DFT results

GGA-PBEsol gives FeCo2 (space group P-3m1, #164) a ρ0λ averaged over transport directions of 6.112 10⁻¹⁶ Ω m², a basal-plane ρλ of 5.723 10⁻¹⁶ Ω m² and a ρ0λ along c of 7.072 10⁻¹⁶ Ω m².
GGA-PBEsol gives NiCuAl (space group P3m1, #156) a ρ0λ averaged over transport directions of 8.649 10⁻¹⁶ Ω m², a basal-plane ρλ of 8.883 10⁻¹⁶ Ω m², a ρ0λ along c of 8.216 10⁻¹⁶ Ω m², a Poisson's ratio (Hill) of 0.328, a speed of sound (longitudinal, polycrystalline) of 5.774 km s⁻¹ and a S-wave velocity of the polycrystalline material of 2.923 km s⁻¹.
GGA-PBEsol gives NbMoN (space group P3m1, #156) a ρ0λ averaged over transport directions of 7.408 10⁻¹⁶ Ω m², a basal-plane ρλ of 7.946 10⁻¹⁶ Ω m², a ρ0λ along c of 6.524 10⁻¹⁶ Ω m², a Poisson's ratio (Hill) of 0.321, a speed of sound (longitudinal, polycrystalline) of 6.739 km s⁻¹ and a S-wave velocity of the polycrystalline material of 3.457 km s⁻¹.
GGA-PBEsol predicts that Fe3Co (space group Pm-3m, #221) (on the lattice of Fe3Pt) (remark: doubtful: the cells may be in different spin or electronic states, so their differences needn't come from the stated change) has a ρ0λ averaged over transport directions of 7.265 10⁻¹⁶ Ω m².
GGA-PBE predicts that NbCo2Al (space group P4/mmm) has a ρ0λ averaged over transport directions of 8.300 10⁻¹⁶ Ω m², a basal-plane ρλ of 8.159 10⁻¹⁶ Ω m², a ρ0λ along c of 8.598 10⁻¹⁶ Ω m², a Poisson's ratio (Hill) of 0.295, a speed of sound (longitudinal, polycrystalline) of 6.415 km s⁻¹ and a S-wave velocity of the polycrystalline material of 3.457 km s⁻¹.
GGA-PBE predicts that BiNi (space group P6_3/mmc, #194) (on the lattice of BiPd) has a ρ0λ averaged over transport directions of 10.57 10⁻¹⁶ Ω m², a basal-plane ρλ of 10.09 10⁻¹⁶ Ω m² and a ρ0λ along c of 11.66 10⁻¹⁶ Ω m².
GGA-PBE gives CrAu4 (space group I4/m, #87) a ρ0λ averaged over transport directions of 10.97 10⁻¹⁶ Ω m², a basal-plane ρλ of 10.90 10⁻¹⁶ Ω m² and a ρ0λ along c of 11.11 10⁻¹⁶ Ω m².
GGA-PBE gives IrCo2Ni (space group R-3m, #166) (on the lattice of FeCo2Ni) a ρ0λ averaged over transport directions of 4.896 10⁻¹⁶ Ω m², a basal-plane ρλ of 4.514 10⁻¹⁶ Ω m² and a ρ0λ along c of 5.894 10⁻¹⁶ Ω m².